| compound | space group | system | method | remark | total energy with respect to the NaCl-type structure [meV atom⁻¹] |
|---|---|---|---|---|---|
| SrO | P63/mmc, no. 194 | - | RPA@r2SCAN | - | 96.79 |
| B2 SrTe | - | - | PBEsol | - | 210.5 |
| TiN | P63/mmc, no. 194 | initial structure: NiAs type | MACE-MPA-0 (machine-learned potential) | - | 253.3 |
| CaO | F-43m | - | MACE-MPA-0+D3(BJ) (machine-learned potential) | - | 236.6 |
| B8 BaO | - | input structure in space group P63/mmc | WC | doubtful: it includes the strain energy of another functional's geometry | 3.62 |